First-principles data

## Na3Ca3P2Sb [P-62m], on the lattice of Na3Sr3P2Sb
DFT-PBEsol results
calculated band gap: 0.55 eV

## Ta2NbC2Si [I4mm], on the lattice of Ta2VC2Si
DFT-PBEsol results
density of states within about 0.2 eV of the Fermi energy: 0.258 states/eV per atom
polarization-averaged intraband plasma energy: 3.026 eV
in-plane Drude plasma frequency: 3.678 eV
c-axis Drude plasma frequency: 0.645 eV
mean ρ_0 × λ over crystal directions: 27.47 10⁻¹⁶ Ω m²
basal-plane ρλ: 18.68 10⁻¹⁶ Ω m²